Calculated properties

crystal  case  method  remark  Ea from the adsorbed reactant [eV]
Cl dissociation step Mo((CH3)3CN)2Cl2* → Mo((CH3)3CN)2Cl* + Cl* on molybdenum(110) at an Al precoverage of 14.3 nm⁻²  slab area 1.75 × 10⁻¹⁴ cm² per cell  optB88-vdW//rev-vdW-DF2  the same calculation in rev-vdW-DF2 missed its lab check on clean surfaces' barriers; an adsorbed state may be short-lived; it may split as it lands  0.10